First-principles data

At the DD-r2SCAN level, In on Si's site next to Zn on Si's site in diamond cubic Si (space group Fd-3m) (net spin 1 μB at charge 0 and 0 μB at charge -1) (remark: other motions may carry the capture; depends on the cell's size; such barriers missed their lab check, and real ones can be far lower) shows a ΔE_b for h⁺ capture (Marcus), initial charge state -1 of 0.39 eV.